Computed values

ZrTi2Se6 (P-3m1, trigonal) by rVV10 (remark: without LO-TO splitting) -> highest-frequency Γ mode without LO–TO splitting 274 cm⁻¹
YAgGe2S4 (P2/m) by PET-OMat-S (machine-learned potential) -> Voigt–Reuss–Hill shear modulus 30.07 GPa, Hill Young's modulus EH 78.45 GPa, Poisson's ratio (Voigt–Reuss–Hill average) 0.304, longitudinal wave speed cL in a polycrystal 4.795 km/s, speed of sound (shear waves, polycrystal) 2.542 km/s, θD from the mean sound velocity 306.7 K
nine-layer rhombohedral BaRuO3, uniaxially strained by -1.6% along [0001] by r²SCAN -> lowest zone-center optical phonon frequency (negative if imaginary) 70.89 cm⁻¹
KSbTe2 (R-3m, rhombohedral) by HSE -> average electron effective mass 0.16 m_e